| crystal | space group | case | method | average distance between Co and its 12 nearest neighbours [Å] | average distance between Ir and its 12 nearest neighbours [Å] |
|---|---|---|---|---|---|
| CoIrNi$_{2}$Cu$_{4}$ | No. 7 | 2/2 superlattice | DFT (PBE) | 2.567 | 2.584 |